| Crystal | Space group | Case | Theory | Remark | Result |
|---|---|---|---|---|---|
| beta-silicon nitride | P63/m, no. 176 | germanium at the silicon position, total magnetic moment 1 μB for q = -1 and 0 μB for q = -2 | DD-r2SCAN | one charge is never the lowest (negative U); it has rearranged away from the named sites; one vibration describes it poorly; such barriers missed their lab check, and real ones can be far lower | classical electron capture barrier at charge -1 from the configuration coordinate diagram 0.17 eV; Marcus barrier for electron capture in charge state -1 0.00 eV; nonradiative hole capture barrier in the Marcus approximation, charge state -2 before capture 0.47 eV |
| IGZO | P2/m, no. 10 | technetium at the gallium position, ordered cations, spin moment of 3 μB in the +1 charge state and 4 μB in the 0 charge state | DD-r2SCAN | such barriers missed their lab check, and real ones can be far lower | classical electron capture barrier at charge +1 from the configuration coordinate diagram 0.04 eV; Marcus barrier for electron capture in charge state +1 0.03 eV; classical hole-capture energy barrier from the crossing of the configuration-coordinate curves, initial charge 0 0.66 eV; nonradiative hole capture barrier in the Marcus approximation, charge state 0 before capture 0.49 eV |
| monoclinic hafnium oxide | P21/c, no. 14 | arsenic at the oxygen position, O site, CN = 4 (Hf), d_avg = 2.20 Å, M = 0 μB (q = +5), 1 μB (q = +4), metastable at q = +5 | HISS | it has rearranged away from the named sites; one charge is never the lowest (negative U); an unsure charge correction; from an extrapolated curve; such barriers missed their lab check, and real ones can be far lower | classical electron capture barrier at charge +5 from the configuration coordinate diagram 0.36 eV |
| α-quartz SiO2 | P3221 | Cu on Si's site, net spin 4 μB at charge +1 and 3 μB at charge 0 | HISS | the same atoms are lower as another defect; a lower electronic state was found; the carrier changes its orbital on the way; from an extrapolated curve; such barriers missed their lab check, and real ones can be far lower | classical hole-capture energy barrier from the crossing of the configuration-coordinate curves, initial charge 0 0.00 eV |
| 4H-silicon carbide | - | silver at the silicon position, Si_h site, net magnetic moment 3 μB when the charge is 0 and 2 μB when it is -1 | DFT (r2SCAN) | the spin is unsure; from an extrapolated curve; such barriers missed their lab check, and real ones can be far lower | classical electron capture barrier at charge 0 from the configuration coordinate diagram 1.38 eV |
| alpha-gallium nitride | - | arsenic at the nitrogen position, total magnetic moment 1 μB for q = +1 and 0 μB for q = 0 | DFT (r2SCAN) | such barriers missed their lab check, and real ones can be far lower | classical electron capture barrier at charge +1 from the configuration coordinate diagram 1.77 eV; classical hole-capture energy barrier from the crossing of the configuration-coordinate curves, initial charge 0 0.04 eV |
| diamond cubic Si | Fd-3m | vacancy of Si, net spin 0 μB at charge +2 and 1 μB at charge +1 | hybrid DFT (HSE06) | may be wrong, to judge by measurements; from an extrapolated curve; such barriers missed their lab check, and real ones can be far lower | classical electron capture barrier at charge +2 from the configuration coordinate diagram 2.15 eV |